Calculated properties

## α-AlF3(01-12) at its fivefold site, reaction Al(C2H5)* + F* + C2H6(g) → Al(C2H5)2* + HF(g) at a top Al atom (originally bonded to 5 F), 1.92 nm² cell
rev-vdW-DF2//r2SCAN+rVV10 results
remark: not checked against measurements; a state may be metastable
ΔE_rxn for the ligand-uptake step: 3.63 eV

## (110)-oriented MgF2 surface, reaction Mg* + F* + HCl(g) → MgCl* + HF(g) at a top Mg atom (originally bonded to 5 F), 1.58 nm² cell
rev-vdW-DF2//r2SCAN+rVV10 results
remark: not checked against measurements; a state may be metastable
ΔE_rxn for the ligand-uptake step: 0.91 eV

## (100)-oriented HfF4 surface, reaction Hf(C2H5)2* + F* + Zn(C2H5)2(g) → Hf(C2H5)3* + ZnF(C2H5)(g) at a top Hf atom (originally bonded to 6 F), 1.52 nm² cell
rev-vdW-DF2//r2SCAN+rVV10 results
remark: not checked against measurements
ΔE_rxn for the ligand-uptake step: 1.74 eV

## F-covered bixbyite In2O3(111) with 3.4 F atoms per nm², reaction In(OCH3)2* + F* + Si(CH3)3(OCH3)(g) → In(OCH3)3* + SiF(CH3)3(g) at a top In atom (originally bonded to 3 O and 3 F), 1.78 nm² cell
r2SCAN+rVV10 results
remark: not checked against measurements
ΔE_rxn for the ligand-uptake step: -0.36 eV

## (0001)-oriented LaF3 surface, reaction LaBr2* + F* + SiBr4(g) → LaBr3* + SiFBr3(g) at a top La atom (originally bonded to 9 F), 1.33 nm² cell
RPBE//r2SCAN+rVV10 results
remark: not checked against measurements
ΔE_rxn for the ligand-uptake step: -0.30 eV

## (10-14)-oriented CoCl2 surface, reaction Co* + Cl* + H(Me2amd)(g) → Co(Me2amd)* + HCl(g) (Me2amd = N,N'-dimethylacetamidinate) at a top Co atom (originally bonded to 5 Cl), 1.49 nm² cell
r2SCAN+rVV10 results
remark: not checked against measurements; another spin state is close in energy
ΔE_rxn for the ligand-uptake step: 0.17 eV

## amorphous AlOF, reaction Al(C2H5)2* + F* + Zn(C2H5)2(g) → Al(C2H5)3* + ZnF(C2H5)(g) at a top Al atom (originally bonded to 4 F and 2 O), in a rebuilt form of the surface, 1.39 nm² cell
r2SCAN+rVV10 results
remark: not checked against measurements; a state may be metastable; one site of one small amorphous model
ΔE_rxn for the ligand-uptake step: 3.26 eV

## clean (110) facet of rutile-structured TiO2, reaction Ti(acac)3* + Hacac(g) → Ti(acac)4* + H* (on O) at a top Ti atom (originally bonded to 5 O), 1.15 nm² cell
RPBE//r2SCAN+rVV10 results
remark: not checked against measurements; a state may be metastable; crowded by its periodic images; sensitive to the slab's thickness
ΔE_rxn for the ligand-uptake step: 1.45 eV

## α-cristobalite SiO2(101) slab with a surface concentration of 4.9 F atoms per nm², reaction Si* + F* + Si(CH3)3(OCH3)(g) → Si(OCH3)* + SiF(CH3)3(g) at a top Si atom (originally bonded to 3 O and 1 F), 1.63 nm² cell
RPBE//r2SCAN+rVV10 results
remark: not checked against measurements
ΔE_rxn for the ligand-uptake step: -0.19 eV

## HfF4(100) with a single HfF4 unit added, reaction Hf* + F* + HBr(g) → HfBr* + HF(g) at the added Hf atom (originally bonded to 6 F), 1.52 nm² cell
r2SCAN+rVV10 results
remark: not checked against measurements
ΔE_rxn for the ligand-uptake step: 0.27 eV

## F-covered amorphous HfO2 (6.7 F atoms/nm²), reaction HfI3* + F* + HI(g) → HfI4* + HF(g) at a top Hf atom (originally bonded to 5 F and 1 O), 1.19 nm² cell
ωB97M-V//r2SCAN+rVV10 results
remark: not checked against measurements; a state may be metastable; one patch of a glass that a learned potential made; the surface is metastable, as it has a lower form
ΔE_rxn for the ligand-uptake step: 0.18 eV

## rutile SnO2(110) fluorinated to a coverage of 9.3 F atoms/nm², reaction Sn(acac)2* + F* + Hacac(g) → Sn(acac)3* + HF(g) at a top Sn atom (originally bonded to 5 O and 1 F), 1.29 nm² cell
HSE06-D3(BJ)//r2SCAN+rVV10 results
remark: not checked against measurements; a state may be metastable; crowded by its periodic images; sensitive to the slab's thickness
ΔE_rxn for the ligand-uptake step: 0.80 eV

## (100) surface of β-ZrF4, reaction Zr(CF3COO)3* + F* + CF3COOH(g) → Zr(CF3COO)4* + HF(g) at a top Zr atom (originally bonded to 6 F), 1.54 nm² cell
RPBE//r2SCAN+rVV10 results
remark: not checked against measurements; a state may be metastable
ΔE_rxn for the ligand-uptake step: 1.29 eV

## fluorinated α-Al2O3(0001) with 15.3×10¹⁴ F/cm², reaction Al* + F* + HCl(g) → AlCl* + HF(g) at a top Al atom (originally bonded to 3 O and 3 F), 1.37 nm² cell
HSE06-D3(BJ)//r2SCAN+rVV10 results
remark: not checked against measurements
ΔE_rxn for the ligand-uptake step: 0.95 eV

## F-covered bixbyite Y2O3(111) with 3.1 F atoms per nm², reaction Y(CH3)* + F* + CH4(g) → Y(CH3)2* + HF(g) at a top Y atom (originally bonded to 3 O and 3 F), 1.94 nm² cell
RPBE//r2SCAN+rVV10 results
remark: not checked against measurements; a state may be metastable
ΔE_rxn for the ligand-uptake step: 3.13 eV

## GaF3(01-12) at its fivefold site, reaction Ga(CH3)* + F* + Al(CH3)3(g) → Ga(CH3)2* + AlF(CH3)2(g) at a top Ga atom (originally bonded to 5 F), 2.01 nm² cell
r2SCAN+rVV10 results
remark: not checked against measurements; a state may be metastable
ΔE_rxn for the ligand-uptake step: -0.22 eV